Computed values

compound	space group	method	result
Mg7Co2O9	Fm-3m	r2SCAN+U	ΔH_f -2.64 eV per atom
TaNbIr	Cmmm, No. 65	r2SCAN meta-GGA	theoretical density 15.49 g/cm^3; ΔE vs. competing phases 30 meV per atom; crystal binding energy relative to isolated atoms 7.72 eV per atom; density of states at the Fermi energy 0.67 per eV per atom